crystal & symmetry & method & calculated band-gap energy [eV] \\
\hline
SiAsH & P3m1, #156 & HSE06+D3 & 2.42 \\
YbYInH$_{2}$ & I4mm, #107 & r2SCAN meta-GGA & 0.00 \\
CsPO$_{2}$S & P$\bar{1}$, #2 & HSE06 hybrid DFT & 5.56 \\
Pd2Se2S & Cmc21 & HSE06 with spin-orbit coupling & 0.86 \\
α-NaAlO2 & R-3m & HSE06 hybrid DFT & 6.84 \\
Pa3Ni6Ga5 & Immm & r2SCAN meta-GGA & 0.00 \\
KNaMg$_{2}$As$_{2}$ & P4mm, #99 & DD-r2SCANH with spin-orbit coupling & 2.17 \\
Ge$_{2}$TeSe & P6$_{3}$mc, #186 & r2SCAN+rVV10 & 0.24 \\